DFT results

Crystal & Space group & Functional & Remark & Result \\
\hline
Ru$_{2}$B$_{3}$ & P6$_{3}$/mmc & r²SCAN+SOC & The undoped crystal's own electrons and holes change the coefficient by 10 μV/K or more up to 10²¹ per cm³ at 300 K, up to 10²¹ at 600 K and up to 10²¹ at 900 K, and the second set's often at heavier doping and lower temperature too. Those values hang on the overlap, and on giving electrons and holes the same relaxation time. r2SCAN can close a real gap & intrinsic S at T = 600 K (DOS scattering model) 2 μV K⁻¹; intrinsic S at T = 900 K (DOS scattering model) 1 μV K⁻¹ \\
AgLi$_{2}$Ge & R$\bar{3}$m & HSE06+SOC & - & intrinsic S at T = 600 K (DOS scattering model) 5 μV K⁻¹ \\
Cu$_{2}$BaS$_{2}$ & Pnma & r²SCAN+SOC & - & intrinsic S at T = 600 K (DOS scattering model) 128 μV K⁻¹ \\
Ti$_{2}$Sr$_{3}$O$_{5}$F$_{4}$ & I4/mmm & r²SCAN+SOC & - & intrinsic S at T = 900 K (DOS scattering model) -367 μV K⁻¹ \\
ScY$_{3}$S$_{6}$ & P2$_{1}$/m & r²SCAN+SOC & - & intrinsic S at T = 600 K (DOS scattering model) 58 μV K⁻¹ \\
CuInSe2 & P-4m2 & HSE06+SOC & - & intrinsic S at T = 600 K (DOS scattering model) -516 μV K⁻¹; intrinsic S at T = 900 K (DOS scattering model) -334 μV K⁻¹ \\
MoTe$_{2}$ & P$\bar{6}$m2 & HSE06+SOC & - & intrinsic S at T = 900 K (DOS scattering model) 208 μV K⁻¹ \\
In$_{2}$ZnAg$_{2}$S$_{5}$ & Cm & r²SCAN+SOC & The undoped crystal's own electrons and holes change the coefficient by 10 μV/K or more up to 10¹⁸ per cm³ at 600 K and up to 10¹⁹ at 900 K, and the second set's often at heavier doping and lower temperature too. Those values, of which some even have their sign reversed, hang on the gap, and on giving electrons and holes the same relaxation time. r2SCAN usually makes a gap too narrow. HSE06 gives these bands a gap of 1.25 eV & intrinsic S at T = 300 K (DOS scattering model) -986 μV K⁻¹ \\
CdO & P6$_{3}$mc & HSE06+SOC & - & intrinsic S at T = 600 K (DOS scattering model) -831 μV K⁻¹; intrinsic S at T = 900 K (DOS scattering model) -538 μV K⁻¹ \\
SnSiSe4 & P-42c & HSE06+SOC & - & intrinsic S at T = 600 K (DOS scattering model) -969 μV K⁻¹ \\
InSrAsO & P6$_{3}$mc & r²SCAN+SOC & - & intrinsic S at T = 600 K (DOS scattering model) -1051 μV K⁻¹ \\
CuZrSiAs & P4/nmm & HSE06+SOC & - & intrinsic S at T = 300 K (DOS scattering model) 1 μV K⁻¹; intrinsic S at T = 600 K (DOS scattering model) 2 μV K⁻¹; intrinsic S at T = 900 K (DOS scattering model) 4 μV K⁻¹ \\
hexagonal GaS & - & r²SCAN+SOC & - & intrinsic S at T = 900 K (DOS scattering model) 586 μV K⁻¹ \\
La$_{3}$AsS$_{6}$ & Cmc2$_{1}$ & r²SCAN+SOC & - & intrinsic S at T = 900 K (DOS scattering model) 310 μV K⁻¹ \\
Sr$_{3}$P$_{14}$ & P2$_{1}$/c & r²SCAN+SOC & - & intrinsic S at T = 900 K (DOS scattering model) -800 μV K⁻¹ \\
SnCd$_{2}$SiAs$_{4}$ & I$\bar{4}$2m & HSE06+SOC & - & intrinsic S at T = 300 K (DOS scattering model) -137 μV K⁻¹; intrinsic S at T = 600 K (DOS scattering model) -71 μV K⁻¹; intrinsic S at T = 900 K (DOS scattering model) -48 μV K⁻¹ \\